According to PBE, a 2D sheet of SnO (tin monoxide) (in-plane εxx = εyy = -0.8%) has an electron affinity of 2.9 eV.

At the PBE level, a 2D sheet of ScTeCl (+1.2% in-plane uniaxial strain perpendicular to the shortest lattice vector) shows an electron affinity of 4.8 eV.

At the HSE06 level, a 2D sheet of HfSeTe (in-plane εxx = εyy = +6%) (remark: doubtful) shows an electron affinity of 4.4 eV.

According to HSE06, a 2D sheet of ZrSnS4 (in the ZrSnSe4 lattice) has an electron affinity of 6.0 eV.

At the HSE06@PBE level, a 2D sheet of LaOBiS2 (in-plane εxx = εyy = +2%) shows an electron affinity of 4.3 eV.

According to PBE, a 2D sheet of GeBrI (remark: doubtful) has an electron affinity of 4.2 eV.

At the PBE level, a 2D sheet of SnSe (tin selenide) shows an electron affinity of 3.4 eV.

According to PBE, a sheet of Pt3TeSSe4 (remark: doubtful) has an electron affinity of 4.6 eV.

At the PBE level, a 2D sheet of WS2 (tungsten disulfide) (+2% in-plane uniaxial strain perpendicular to the shortest lattice vector) shows an electron affinity of 4.0 eV.

At the HSE06@PBE level, a sheet of MoO2Br2 (+1% biaxial strain in its plane) shows an electron affinity of 4.9 eV.

According to PBEsol, a sheet of GaSe has an electron affinity of 3.7 eV.

According to PBE+D3(BJ), a 2D sheet of AgCuI2 has an electron affinity of 3.4 eV.